Simulation summary

α-quartz SiO2(10-10) with 7.6 vicinal silanols per nm², surface O atom (bonded to Si, and to Hf of the adsorbate; 0.5 Å below the adsorbate-free surface's top heavy atom) beside the adsorbed product of the step O-H* + HfCl4 → O-HfCl3* + HCl, areal coverage of 0.76 per square nanometer | r²SCAN+rVV10 (remark: the product may have lower forms) | bond length d(O-Si) 1.60 Å | d(O–Hf_ads) 1.94 Å
β-Si3N4(0001) with 6.0 OH and 6.0 NH per nm², surface O atom (bonded to Si, and to Hf of the adsorbate; level with the adsorbate-free surface's top heavy atom) beside the adsorbed product of the step O-H* + HfCl4 → O-HfCl3* + HCl, coverage 0.67 per nm² | r²SCAN+rVV10 (remark: the surface is metastable, as it has a lower form; the product may have lower forms) | bond length d(O-Si) 1.64 Å | d(O–Hf_ads) 1.89 Å